DFT results

| compound | symmetry | case | theory | remark | result | lab value |
|---|---|---|---|---|---|---|
| Sc4As3S | Cmmm | neutral S vacancy, 32-atom cell | DFT-r2SCAN | - | average outward breathing displacement of the defect's nearest neighbours 0.060 Å; maximum atomic displacement in the host lattice 0.064 Å | - |
| Ba3SrPt | R-3m | europium-on-strontium substitution, 1 out of 7 | DFT-r2SCAN | doubtful: it includes the strain energy of another functional's geometry | ΔE_sub 0.21 eV | - |
| sanguite (KCuCl3) | - | (010) slab, 13.7 Å slab | DFT-r2SCAN | not the ground state | highest spin magnetic moment among all atomic sites 0.554 μB | - |
| Bi4Sb2Se4Te5 | Cm | two-dimensional (2D) nanosheet, 2-layer slab | r2SCAN+D3(BJ) | doubtful | ionisation energy 5.24 eV | - |
| ZnGaAsS | R3m | - | DFT-HSE06 | - | cell parameter a 3.941 Å; unit-cell edge length c 19.25 Å; mass density 4.658 g/cm³; avg. NN distance r_NN 2.383 Å; minimum distance between any two atoms 2.350 Å | - |
| Rh3CuZn2 | - | (010) film, about 13 Å thick ({110} on the underlying cubic axes), with Au for the outermost Cu | DFT-HSE06 | - | calculated E_g 0.00 eV | - |
| Ag2La4HgSn | Pmmm | - | DFT-HSE06 | - | volume per atom 29.3 Å³/atom | - |
| CdS | Cm | - | vdW-DF3-opt1 | - | calculated largest energy gap near the Fermi level 0.927 eV; calculated HOMO-LUMO energy gap ΔE_HL 0.927 eV | CdS (hexagonal, P63mc): band gap = 2.42 eV |
| ordered WSe0.5Te1.5 | P-6m2 | neutral selenium antisite on the tungsten site (site 3 of 3), 48-atom supercell, referenced to the pure elements | DFT-HSE06 | doubtful: it includes the strain energy of another functional's geometry | defect formation enthalpy ΔH_f 2.96 eV | - |
| MgNb2S4 (100) | Pnnm | 11.5 Å slab | DFT-PBEsol | - | surface energy γ 1.66 J m-2 | - |
| Be3ZnTe4 | P-43m | arsenic-on-tellurium substitution, 1 out of 32 | DFT-r2SCAN | - | cell parameter a 5.758 Å; average bond length at the dopant site (4 nearest neighbors) 2.277 Å; per-atom volume change ΔV/V_0 -0.916 % | - |
| Sc5S6 (010) | C2/m | 5.4 Å slab | DFT-r2SCAN | - | avg. NN distance r_NN 2.534 Å; z_max − z_min of the slab's atomic positions 3.903 Å; minimum distance between any two atoms 2.467 Å | - |